Computed values

crystal	case	theory	remark	bond length O-Mo [Å]	bond length O-Ti (to the surface) [Å]	height above the adsorbate-free surface's top heavy atom [Å]
clean anatase-TiO2(101) slab	O atom (in Cl3MoO; bonded to Mo, and to Ti of the surface) of reacted MoOCl4 (split into Cl3MoO (on O and Ti) and Cl (on Ti)), at a coverage of 0.86/nm²	r2SCAN+rVV10	other products may be lower	1.70	2.36	1.4